Task: estimate the PET-OMat-S (machine-learned potential) result for a mercury dopant on a gallium site in ordered In0.25Ga0.5Al0.25P [P-42m] (substituted fraction x = 1/8).
Answer: substitution energy 1.55 eV

Q: What does DFT (PBEsol) give for EuCu2Ga2 [P4/nmm]?
A: The density is 8.005 g cm⁻³, the mean nearest-neighbor separation is 2.582 Å and the mean interatomic distance between copper and its 4 nearest neighbouring atoms is 2.444 Å.

Q: What does SCAN give for a neutral gold-on-magnesium antisite in Mg3AuN [Pm-3m] (40-atom supercell, referenced to the pure elements) (remark: doubtful: it includes the strain energy of another functional's geometry)?
A: The E_form is 1.65 eV.

Q: What does DFT (PBEsol) give for Zr6C3N2 (110) [C2/m] (4.7 Å thick)?
A: The electron work function is 2.97 eV.

Task: estimate the SOGGA11 result for W substituting for Ta in TiTa2Mo [Immm] (1 in 18) (remark: doubtful: it includes the strain energy of another functional's geometry).
Answer: substitution energy -0.08 eV

Q: What does v2-sregTM give for a (100)-oriented slab of Y8Ti (film thickness ~10 Å, {110}-oriented with respect to the parent cubic axes)?
A: The electron work function is 3.11 eV.

Task: estimate the r2SCAN+rVV10 result for O substituting for B in FeNiB [Pnma] (1 in 8).
Answer: substitution energy 0.60 eV

Q: What does r2SCAN meta-GGA give for a neutral silver-site vacancy in Pd2AgCuIn [R3m] (supercell of 35 atoms)?
A: The average displacement of first-nearest-neighbor atoms away from the defect site is -0.058 Å and the largest displacement of a host atom is 0.161 Å.

Task: estimate the r2SCAN meta-GGA result for a molybdenum dopant on a tin site in columbite-type tin(IV) oxide (substituted fraction x = 1/8).
Answer: net spin magnetization integrated over the cell 2 μ_B and maximum site-projected spin moment 1.229 μ_B

Q: What does DFT-LDA give for the (10-10) surface of CoCuSn2 [P-3m1] (13.8 Å film)?
A: The electron work function is 4.33 eV.

Task: estimate the MACE-MPA-0 (machine-learned potential) result for MgVGe (100) [P4/nmm] (9.5 Å thick).
Answer: surface energy γ 1.33 J m⁻²

Task: estimate the DFT (PBEsol) result for potassium tribromide [R-3m].
Answer: volume per atom 46.2 A^3/atom

Task: estimate the HISS result for Pd4Te (110) [P-421c] (7.6 Å thick).
Answer: density of states within about 0.2 eV of the Fermi energy 0.430 states/eV per atom

Q: What does HSE06 hybrid DFT give for B2 Mo0.5W0.5?
A: The calculated band-gap energy is 0.00 eV.

Q: What does r2SCAN meta-GGA give for an aluminum dopant on a zinc site in ordered Mg0.5Zn0.5Se [Pmn21] (doped with 25% aluminum)?
A: The a-axis lattice constant is 4.242 Å, the unit-cell parameter b is 8.197 Å, the c-axis lattice parameter is 5.729 Å, the average distance from the dopant site to its 4 nearest neighbors is 2.454 Å and the relative change in mean atomic volume is 1.760 %.

Q: What does r2SCAN meta-GGA give for Ni4Au3Al [Fmmm]?
A: The volume per atom is 13.4 A^3/atom.

Task: estimate the r2SCAN meta-GGA result for a neutral P vacancy (site 2 of 4) in In2Ga3P4As [Imm2] (30-atom cell, from the pure elements).
Answer: E_form 2.58 eV

Q: What does DFT (PBEsol) give for CeAgSi2 (001) [Cmcm] (4.1 Å thick)?
A: The electron work function is 3.86 eV.

Task: estimate the PBEsol+DMFT result for a tin dopant on a niobium site (site 5 of 5) in TaNb5Co7 [R3m] (doped with 20% tin).
Answer: largest lasting magnetic moment of any d shell in the paramagnetic regime 0.467 μ_B and maximum equal-time d-shell moment 1.764 μ_B

Task: estimate the DFT (PBEsol) result for Hg2SiTe4 [I-42m].
Answer: bulk modulus B 26 GPa

Task: estimate the DFT-LDA result for CuZnGaS3 [Cm] (remark: doubtful: it includes the strain energy of another functional's geometry).
Answer: formation energy per atom -0.72 eV/atom

Task: estimate the r2SCAN meta-GGA result for the (010) surface of Co2P2O7 [P21/c] (14.5 Å film) (remark: not the ground state).
Answer: surface energy γ 0.69 J m⁻²

Task: estimate the DFT (PBEsol) result for Ti2GaN (11-20) [R3m] (7.4 Å thick).
Answer: electron work function 3.30 eV

Q: What does PBEsol+DMFT give for an isolated sheet of V2MnBr6 [C2/m] (layer number N = 1) (remark: not the ground state)?
A: The largest lasting magnetic moment of any d shell in the paramagnetic regime is 4.873 μ_B and the maximum equal-time d-shell moment is 4.886 μ_B.